Calculations on AgO (P4₂/mmc) with PBEsol yield an ωln of 18.5 meV, a clean-limit London penetration depth of 77 nm, a superconducting coherence length in the clean limit of 47 nm, a Fermi-surface variation of the superconducting energy gap Δ of 42 % and an electron–phonon coupling constant times mean square phonon energy of 629 meV². Calculations on InTaS₂ (P6̄m2) with PBEsol yield an ωln of 10.6 meV, a clean-limit London penetration depth of 68 nm, a superconducting coherence length in the clean limit of 1379 nm and an electron–phonon coupling constant times mean square phonon energy of 176 meV².